First-principles data

r²SCAN+rVV10//rev-vdW-DF2 predicts that the reaction SiHF2* → SiF2* + H* on Si-terminated tetragonal WSi2(112) (remark: the same calculation in rev-vdW-DF2 missed its lab check) has an intrinsic activation energy of the surface step, from the adsorbed reactant of 0.70 eV.

r²SCAN+rVV10 predicts that a freestanding (10-10)-oriented film of wurtzite AlN (P63mc, 6 cation layers thick) (2×1 cell, with 1 H2O taken up on each face per 31 Å² cell) (remark: not checked against measurements) has a mean cation–anion bond length in cation layer 1 (numbered from the surface, average of the two faces) of 1.877 angstrom, a mean cation–anion bond length in cation layer 2 (numbered from the surface, average of the two faces) of 1.890 angstrom and a mean cation–anion bond length in cation layer 3 (numbered from the surface, average of the two faces) of 1.888 angstrom.

ωB97M-V//ωB97X-D3(BJ) predicts that the gas-phase dissociation CuHCl⁺ (rearranged) → CuH⁺ + Cl (remark: not checked against measurements) has a dissociation energy (T = 0 K) of 4.60 eV.

LAK on r²SCAN geometries gives an O atom (bonded to 1 In, 1 Ga and 2 Zn; 3.70 Å from the defect) at interstitial H (charge +1; as a hydroxyl; nearest metals Ga at 2.4 Å, Zn at 2.6 Å, Zn at 2.8 Å, Ga at 2.8 Å and In at 3.0 Å) in amorphous mixed oxide of indium, gallium and zinc in the atomic proportions 1:1:2 (remark: such values missed their lab check; a learned potential made the glass) a C_Q(¹⁷O) of 3.99 MHz.